First-principles data

Q: What does optB88-vdW give for a neutral interstitial hydrogen atom in Zr₃GeO₈ (Cmmm) (supercell size: 24 atoms)?
A: The theoretical widest gap near the Fermi level is 2.587 eV and the theoretical gap between filled and empty levels is 0.000 eV.

Task: estimate the DFT-LDA result for a sheet of WMoS4 (Cm) (1 layer).
Answer: theoretical smallest direct gap 1.891 eV
In the lab, bulk Mo0.5W0.5S2 (alloy, P63/mmc) shows a smallest direct gap of 1.86 eV (300 K, A exciton transition energy, exciton binding not added).

Q: What does r2SCAN meta-GGA give for a (112̄0) slab of TiTaCN (R3m) (7.7 Å thick film)?
A: The density of states within about 0.2 eV of the Fermi level is 0.380 states/eV per atom.

Q: What does PBE+D3(BJ) give for sulfur-site iodine in NbWS₂Se₂ (P6̄m2) (site fraction 1/8)?
A: The lattice constant a is 3.297 Å, the lattice constant c is 12.47 Å, the mean distance from the doped site to its 3 nearest neighbours is 2.765 Å and the change in volume per atom is 1.779 %.